{"formula": "orthorhombic Sn5Na", "sg": "Pmmm", "xc": "r²SCAN", "ρ(300 K) [μΩ cm]": 20.1}
{"formula": "rhombohedral Al4SrLi2", "sg": "R-3m", "xc": "r²SCAN", "ρ(300 K) [μΩ cm]": 34.0}
{"formula": "orthorhombic Ga2PdY", "sg": "Cmcm", "xc": "GGA-PBEsol", "ρ(300 K) [μΩ cm]": 24.2}
{"formula": "cubic Be2CuRh", "sg": "Fm-3m", "xc": "r²SCAN", "ρ(300 K) [μΩ cm]": 7.5}